Simulation summary

| Formula | Symmetry | Case | Theory | Result |
|---|---|---|---|---|
| Be2LaScO5 | Cc | - | DFT-LDA | m_e* 1.30 m0 |
| SnSi5C6 | P3m1 | neutral C interstitial, 36-atom cell | HSE06 hybrid DFT | calculated largest spacing between adjacent energy levels near the Fermi level 1.125 eV; calculated E_LUMO − E_HOMO 1.125 eV; net spin magnetic moment per cell 2 Bohr magnetons; highest spin magnetic moment among all atomic sites 0.382 Bohr magnetons |